Mg3ZnSi4O12 (C2) | MACE-MPA-0 (machine-learned potential) (remark: doubtful: the cell and its end members may not have kept one structure) | enthalpy of mixing ΔH_mix from the C2/c end members MgSiO3 and ZnSiO3: 1.416 meV atom⁻¹